DFT results

[r²SCAN+rVV10] a shorted capacitor of wurtzite Al0.67Sc0.33N (0001) between Ti-ended TiN(111) electrodes, 8 cation planes thick, ordered alloy with zigzag chains of the rarer cation, rock-salt TiN strained to fit the film, single domain, with Y in place of all the outermost cations at its top interface, polarized away from the top interface (remark: not checked against measurements; the electrode is strained by up to 5.6%; carriers spilled into the film in r2SCAN+rVV10, so barriers and fields reflect a pinned band edge, not the interface): out-of-plane polarization ratio P_mid-film/P_bulk = 111 %
[r²SCAN+rVV10] a shorted capacitor of wurtzite Al0.67Sc0.33N (0001) on Pt(111) and under Ti(0001), 8 cation planes thick, ordered alloy with zigzag chains of the rarer cation, fcc Pt and hcp Ti strained to fit the film, single domain, polarized toward the top interface (remark: not checked against measurements; an electrode reconstructed; an interface reacted): out-of-plane polarization ratio P_mid-film/P_bulk = 94 %
[r²SCAN+rVV10] slab of hexagonal wurtzite AlN(0001) in contact on both sides with the (0001) surface of short-circuited ruthenium electrodes, 8 cation planes thick, hcp Ru strained to fit the film, abrupt single-domain model, with 1/3 H added for each outermost cation at its top interface, polarized away from the top interface (remark: not checked against measurements): out-of-plane polarization ratio P_mid-film/P_bulk = 100 %